Calculations on Ag6 Ge1 Mg5 (space group Immm, orthorhombic) with DFT (r2SCAN) yield a unscreened plasma energy of free electrons of 6.11 eV, a least unscreened plasma energy over polarisations of 5.72 eV, a lowest plasmon of 9.07 eV, a plasmonic quality −ε1/ε2 at 633 nm of 0.94, a sunlight absorbed by an opaque piece of 24 % and a daylight through a 10 nm film of 22 %.
With DFT (r2SCAN), we obtain for Co3 Ga2 V2 (space group R-3m, rhombohedral) a quadrupole coupling size (Ga) of 15.7 MHz and a highest NQR line (Ga) of 7.86 MHz.
With DFT (r2SCAN), we obtain for YMgPt4Al2 (space group R-3m) a calculated band gap with spin-orbit coupling of 0.00 eV.
Calculations on Bi1 H1 Rb4 (space group Cmcm, orthorhombic) with r2SCAN+rVV10 shifted to the HSE06 gap yield a calculated onset above band gap of 0.26 eV, an onset of direct absorption at 10 per μm of 1.60 eV, a direct absorption at 589 nm of 27 per μm and an efficiency of an ideal solar cell 0.5 μm thick by direct absorption of 25.5 %.
Calculations on Co1 Ta1 V1 (space group Amm2, orthorhombic) with DFT (r2SCAN) yield a sizes of spin moments (with spin-orbit coupling, Ta) of 0.12 μB.
With r2SCAN+U, we obtain for Cr4 O24 P6 Zn3 (space group P-1, triclinic) a volume of 10.8 Å³/atom.
Calculations on Ag1 S3 Sb1 (space group R-3, rhombohedral) with r2SCAN+rVV10 yield an elastic constant (C15) of -3.2 GPa.
With DFT (r2SCAN), we obtain for barium uranate (space group Pbcm, orthorhombic) an electron effective mass of 35.00 m_e.